At the DFT (r2SCAN) level, a Ga atom (bonded to 4 O at 1.81 to 1.88 Å) in amorphous InGaZnO4 of low density (5.53 g/cm³) (defect-free, quenched sample 6) (remark: such values missed their lab check; a learned potential made the glass; the sign means little, as η is near 1) shows a ⁷¹Ga C_Q of 7.5 MHz and an asymmetry η<sub>Q</sub> of the quadrupole coupling tensor of 0.94.